La<sub>2</sub>H<sub>2</sub>Te<sub>2</sub>SeS (space group No. 6) / MS1 (remark: doubtful: the cell and its end members may not have kept one structure) / energy of mixing from LaHTeSe and LaHTeS in the Pm structure 16.29 meV/atom